DFT results

Eu2SnS4 (Pbam, No. 55); r2SCAN+rVV10; elastic constant (C44) 36.9 GPa; elastic constant (C55) 41.1 GPa; elastic constant (C66) 35.1 GPa
AuAlTe2 (Cc); r2SCAN+rVV10; elastic constant (C44) 11.9 GPa; elastic constant (C55) 17.8 GPa; elastic constant (C66) 10.7 GPa; elastic constant (C15) -5.8 GPa; elastic constant (C25) -3.3 GPa; elastic constant (C35) -3.6 GPa
LaYRh2 (Amm2, No. 38); r²SCAN; elastic constant (C44) 23.8 GPa; elastic constant (C55) 44.2 GPa; elastic constant (C66) 26.9 GPa
Cu2InF8 (C2/m); r²SCAN; elastic constant (C44) 30.1 GPa; elastic constant (C55) 19.5 GPa; elastic constant (C66) 30.4 GPa; elastic constant (C15) -20.4 GPa; elastic constant (C25) 7.5 GPa; elastic constant (C35) -2.6 GPa
MgCdO2 (Cm); r²SCAN; elastic constant (C44) 41.8 GPa; elastic constant (C55) 36.5 GPa; elastic constant (C66) 21.4 GPa; elastic constant (C15) 3.8 GPa; elastic constant (C25) 13.3 GPa; elastic constant (C35) -23.6 GPa
La2S3 (Ia-3, No. 206); r2SCAN+rVV10; elastic constant (C11) 82.6 GPa; elastic constant (C12) 49.7 GPa; elastic constant (C44) 21.0 GPa
MgIn4SnSe8 (R3m, No. 160); r2SCAN+rVV10; elastic constant (C11) 83.2 GPa; elastic constant (C12) 46.2 GPa; elastic constant (C13) 41.2 GPa; elastic constant (C33) 77.2 GPa; elastic constant (C44) 11.2 GPa; elastic constant (C14) 8.5 GPa
Cr5MnSi2 (P-4m2, No. 115); r²SCAN; elastic constant (C11) 339 GPa; elastic constant (C12) 38.1 GPa; elastic constant (C13) 21.0 GPa; elastic constant (C33) 356 GPa; elastic constant (C44) 132 GPa; elastic constant (C66) 137 GPa